{"formula": "Al3 As6 B2 Ga1", "sg": "P3m1", "case": "selenium-for-arsenic substitution (SeAs) (site 3 of 6), 1 out of 24", "xc": "AM05", "remark": "doubtful: it includes the strain energy of another functional's geometry", "substitutional energy [eV]": -0.01}
{"formula": "Co1 Fe5 Mn2", "sg": "R3m", "xc": "r2SCAN meta-GGA", "lowest zone-center optical phonon frequency (negative if imaginary) [1/cm]": 79.94}
{"formula": "As1 Cr1 Pd1", "sg": "Pnma", "xc": "r2SCAN+rVV10", "magnetic moment [μ_B/atom]": 1.05}
{"formula": "B1 Co1 La1 N1", "sg": "P4/nmm", "case": "(100)-oriented surface, 9.2 Å thick layer", "xc": "PBEsol+DMFT", "max. long-lived d moment (PM state) [μ_B]": 0.221, "maximum instantaneous local moment of a d shell [μ_B]": 1.424, "quasiparticle mass renormalisation": 1.254}